With r2SCAN+rVV10, we obtain for triclinic C$_{13}$H$_{11}$BrN$_{2}$O (#2) an elastic constant C$_{24}$ of 0.4 GPa, an elastic constant C$_{25}$ of 0.2 GPa, an elastic constant C$_{26}$ of -0.1 GPa, an elastic constant C$_{34}$ of -0.4 GPa, an elastic constant C$_{35}$ of -5.5 GPa and an elastic constant C$_{36}$ of 0.5 GPa.
With DFT (r2SCAN), we obtain for cubic MgPdAuZn (#216) an elastic constant C$_{11}$ of 129 GPa, an elastic constant C$_{12}$ of 119 GPa and an elastic constant C$_{44}$ of 65.4 GPa.